Calculated properties

| Crystal | Theory | Remark | log10 of the reverse rate constant in s⁻¹ at 300 °C, per site at unit coverages |
|---|---|---|---|
| Mo(PF2)2(PF3)* dissociation into Mo(PF2)(PF3)* and PF2* on Mo(110) | harmonic transition-state theory on r2SCAN+rVV10//rev-vdW-DF2 | the same calculation in rev-vdW-DF2 missed its lab check on barriers; further bonds break past the saddle | 5.2 |